bare Au(111), ordered monolayer of the thiol C12H10S (R-SH → RS* + ½ H2, R = biphenyl-4-yl) by optB88-vdW on rev-vdW-DF2 geometries (remark: not checked against measurements; without the metal adatoms that real thiolates bind; without the herringbone reconstruction; a small difference, which magnifies errors) -> reaction energy per additional molecule as coverage goes from 3.43 to 3.92 nm⁻² (negative if favourable) -0.6 eV, reaction energy per additional molecule as coverage goes from 3.92 to 4.58 nm⁻² (negative if favourable) -0.7 eV
clean W(110) surface, inhibitor layer of ethanethiol (bound by EtSH → C2H5S* + ½ H2), 1.48 nm² cell by RPBE//r2SCAN+rVV10 (remark: r2SCAN+rVV10 missed its lab check on layers' densities and losses; the full layer's count is a toss-up) -> differential adsorption reaction energy per molecule, 5.4 → 6.1 molecules/nm² (negative = exothermic) -0.76 eV, differential adsorption reaction energy per molecule, 6.1 → 6.7 molecules/nm² (negative = exothermic) 1.72 eV
bare Cu(100), ordered monolayer of the thiol C11H24OS (R-SH → RS* + ½ H2, R = 11-hydroxyundecyl) by rev-vdW-DF2 (remark: not checked against measurements; without the metal adatoms that real thiolates bind; a small difference, which magnifies errors) -> reaction energy per additional molecule as coverage goes from 3.94 to 4.51 nm⁻² (negative if favourable) -2.2 eV, reaction energy per additional molecule as coverage goes from 4.51 to 5.26 nm⁻² (negative if favourable) -2.4 eV
a-SiO2 with an OH site density of 4.1 sites/nm², inhibitor layer of hexafluoroacetylacetone (enol) (bound by Hhfac + OH* → C5HO2F6* + H2O), 1.45 nm² cell by r2SCAN+rVV10 (remark: this method missed its lab check on layers' densities and losses; one patch of a glass that a learned potential made; the slab has a lower form; this layer may not form) -> differential adsorption reaction energy per molecule, 0 → 0.7 molecules/nm² (negative = exothermic) 0.00 eV, differential adsorption reaction energy per molecule, 0.7 → 1.4 molecules/nm² (negative = exothermic) 0.34 eV, differential adsorption reaction energy per molecule, 1.4 → 2.1 molecules/nm² (negative = exothermic) 0.12 eV
pristine TiN(100), ordered monolayer of the phosphonic acid C12H27O3P (R-PO(OH)2 → RPO3H* + ½ H2, R = dodecyl) by r2SCAN+rVV10 on rev-vdW-DF2 geometries (remark: not checked against measurements; a small difference, which magnifies errors) -> reaction energy per additional molecule as coverage goes from 3.20 to 3.74 nm⁻² (negative if favourable) -4.7 eV, reaction energy per additional molecule as coverage goes from 3.74 to 4.48 nm⁻² (negative if favourable) -4.7 eV
amorphous Si3N4 surface with 4.3 NH2 nm⁻² and 4.3 NH nm⁻², inhibitor layer of 1-octanethiol (bound by OctSH + NH2* → C8H17S* + NH3), 1.16 nm² cell by HSE06-D3(BJ)//r2SCAN+rVV10 (remark: r2SCAN+rVV10 missed its lab check on layers' densities and losses; one patch of a glass that a learned potential made; the slab has a lower form; this layer may not form) -> differential adsorption reaction energy per molecule, 0 → 0.9 molecules/nm² (negative = exothermic) -0.94 eV, differential adsorption reaction energy per molecule, 0.9 → 1.7 molecules/nm² (negative = exothermic) -0.80 eV, differential adsorption reaction energy per molecule, 1.7 → 2.6 molecules/nm² (negative = exothermic) -0.48 eV, differential adsorption reaction energy per molecule, 2.6 → 3.4 molecules/nm² (negative = exothermic) -0.48 eV, differential adsorption reaction energy per molecule, 3.4 → 4.3 molecules/nm² (negative = exothermic) 0.10 eV
bare Ta(110) surface, ordered monolayer of the phosphonic acid C18H39O3P (R-PO(OH)2 → RPO3H* + ½ H2, R = octadecyl) by rev-vdW-DF2 (remark: not checked against measurements; a small difference, which magnifies errors) -> reaction energy per additional molecule as coverage goes from 3.72 to 4.35 nm⁻² (negative if favourable) -3.8 eV, reaction energy per additional molecule as coverage goes from 4.35 to 5.21 nm⁻² (negative if favourable) -3.8 eV
bare anatase TiO2(101), ordered monolayer of the phosphonic acid C12H11O3P (R-PO(OH)2 → RPO3H* + H*, R = biphenyl-4-yl, H* on a surface anion) by BEEF-vdW on rev-vdW-DF2 geometries (remark: not checked against measurements; a small difference, which magnifies errors) -> reaction energy per additional molecule as coverage goes from 2.58 to 3.45 nm⁻² (negative if favourable) -2.5 eV
bare Ru(0001) surface, ordered monolayer of the thiol C11H24S (R-SH → RS* + ½ H2, R = undecyl) by rev-vdW-DF2 (remark: not checked against measurements; a small difference, which magnifies errors) -> reaction energy per additional molecule as coverage goes from 3.97 to 4.54 nm⁻² (negative if favourable) -2.8 eV, reaction energy per additional molecule as coverage goes from 4.54 to 5.29 nm⁻² (negative if favourable) -2.8 eV
clean Mo(110) surface, inhibitor layer of trimethoxy(phenyl)silane (bound by SiPh(OMe)3 → SiC9H13O3* + ½ H2), 1.54 nm² cell by optB88-vdW//r2SCAN+rVV10 (remark: r2SCAN+rVV10 missed its lab check on layers' densities and losses) -> differential adsorption reaction energy per molecule, 0 → 0.7 molecules/nm² (negative = exothermic) -3.69 eV, differential adsorption reaction energy per molecule, 0.7 → 1.3 molecules/nm² (negative = exothermic) -3.29 eV, differential adsorption reaction energy per molecule, 1.3 → 2 molecules/nm² (negative = exothermic) -1.13 eV
a-HfO2 with an OH site density of 6.7 sites/nm², inhibitor layer of acetic acid (bound by AcOH + OH* → C2H3O2* + H2O), 1.19 nm² cell by ωB97M-V//r2SCAN+rVV10 (remark: r2SCAN+rVV10 missed its lab check on layers' densities and losses; one patch of a glass that a learned potential made) -> differential adsorption reaction energy per molecule, 0 → 0.8 molecules/nm² (negative = exothermic) -0.49 eV, differential adsorption reaction energy per molecule, 0.8 → 1.7 molecules/nm² (negative = exothermic) -0.58 eV, differential adsorption reaction energy per molecule, 1.7 → 2.5 molecules/nm² (negative = exothermic) -0.61 eV, differential adsorption reaction energy per molecule, 2.5 → 3.3 molecules/nm² (negative = exothermic) -0.59 eV, differential adsorption reaction energy per molecule, 3.3 → 4.2 molecules/nm² (negative = exothermic) -0.69 eV, differential adsorption reaction energy per molecule, 4.2 → 5 molecules/nm² (negative = exothermic) -0.14 eV
model native oxide of Cu: Cu2O(100), bridging OH coverage 5.6 per nm², inhibitor layer of (dimethylamino)trimethylsilane (bound by SiMe3(NMe2) + H* → SiC3H9* + C2H7N), 1.43 nm² cell by r2SCAN+rVV10 (remark: this method missed its lab check on layers' densities and losses) -> differential adsorption reaction energy per molecule, 0 → 0.7 molecules/nm² (negative = exothermic) -1.06 eV, differential adsorption reaction energy per molecule, 0.7 → 1.4 molecules/nm² (negative = exothermic) -1.08 eV, differential adsorption reaction energy per molecule, 1.4 → 2.1 molecules/nm² (negative = exothermic) -0.93 eV, differential adsorption reaction energy per molecule, 2.1 → 2.8 molecules/nm² (negative = exothermic) -0.83 eV, differential adsorption reaction energy per molecule, 2.8 → 3.5 molecules/nm² (negative = exothermic) 0.81 eV
bare Co(0001) surface, ordered monolayer of the thiol C8H18S (R-SH → RS* + ½ H2, R = octyl) by rev-vdW-DF2 (remark: not checked against measurements; a small difference, which magnifies errors) -> reaction energy per additional molecule as coverage goes from 3.81 to 4.76 nm⁻² (negative if favourable) -2.3 eV, reaction energy per additional molecule as coverage goes from 4.76 to 5.44 nm⁻² (negative if favourable) -2.5 eV
bare Pt(111), inhibitor layer of butanal (bound by butanal → C4H7O* + ½ H2), 1.67 nm² cell by r2SCAN+rVV10 (remark: this method missed its lab check on layers' densities and losses) -> differential adsorption reaction energy per molecule, 0 → 0.6 molecules/nm² (negative = exothermic) -1.48 eV, differential adsorption reaction energy per molecule, 0.6 → 1.2 molecules/nm² (negative = exothermic) -1.34 eV, differential adsorption reaction energy per molecule, 1.2 → 1.8 molecules/nm² (negative = exothermic) -1.46 eV, differential adsorption reaction energy per molecule, 1.8 → 2.4 molecules/nm² (negative = exothermic) -1.34 eV, differential adsorption reaction energy per molecule, 2.4 → 3.6 molecules/nm² (negative = exothermic) -1.39 eV, differential adsorption reaction energy per molecule, 3.6 → 4.2 molecules/nm² (negative = exothermic) -1.18 eV
bare monoclinic ZrO2(-111), ordered monolayer of the thiol C4H10S (R-SH → RS* + H*, R = butyl, H* on a surface anion) by BEEF-vdW on rev-vdW-DF2 geometries (remark: not checked against measurements; a small difference, which magnifies errors; at one density or more, protons moved, so the layer isn't quite the equation's product) -> reaction energy per additional molecule as coverage goes from 2.25 to 4.51 nm⁻² (negative if favourable) -0.5 eV
alpha-phase Al2O3 with a clean exposed (0001) plane, ordered monolayer of the carboxylic acid C7H6O2 (R-COOH → RCOO* + H*, R = phenyl, H* on a surface anion) by r2SCAN+rVV10 on rev-vdW-DF2 geometries (remark: not checked against measurements; a small difference, which magnifies errors) -> reaction energy per additional molecule as coverage goes from 2.56 to 3.41 nm⁻² (negative if favourable) -2.9 eV, reaction energy per additional molecule as coverage goes from 3.41 to 5.11 nm⁻² (negative if favourable) -2.4 eV
NiSi(010) (bare, space group Pnma, shortest axis b), inhibitor layer of butanethiol (bound by BuSH → C4H9S* + H*), 1.13 nm² cell by rev-vdW-DF2//r2SCAN+rVV10 (remark: r2SCAN+rVV10 missed its lab check on layers' densities and losses; the slab has a lower form) -> differential adsorption reaction energy per molecule, 0 → 0.9 molecules/nm² (negative = exothermic) -2.29 eV, differential adsorption reaction energy per molecule, 0.9 → 1.8 molecules/nm² (negative = exothermic) -1.99 eV, differential adsorption reaction energy per molecule, 1.8 → 2.7 molecules/nm² (negative = exothermic) -1.59 eV, differential adsorption reaction energy per molecule, 2.7 → 3.5 molecules/nm² (negative = exothermic) -1.68 eV, differential adsorption reaction energy per molecule, 3.5 → 4.4 molecules/nm² (negative = exothermic) -1.20 eV, differential adsorption reaction energy per molecule, 4.4 → 5.3 molecules/nm² (negative = exothermic) -0.33 eV